DFT results

Ca3Fe2Si4O14 (C2/c) | r2SCAN+U | mean Bader basin volume V$_{Bader}$ of Ca: 12.3 Å^3 | mean Bader basin volume V$_{Bader}$ of Fe: 7.7 Å^3 | mean Bader basin volume V$_{Bader}$ of Si: 2.8 Å^3 | mean Bader basin volume V$_{Bader}$ of O: 14.8 Å^3